compound; symmetry; method; min. optical phonon freq. at Γ (imag. as negative) [cm^-1]
Na2AgNbO4; I-42m; MACE-MPA-0 (machine-learned potential); 32.78
In4Al2NSbAs4; Pm; PBEsol; 31.95
SrFeF6; R-3; CHGNet 0.3.0 (machine-learned potential); 65.35
SnPt2S2Se4; C2; HSE06+D3(BJ); 71.77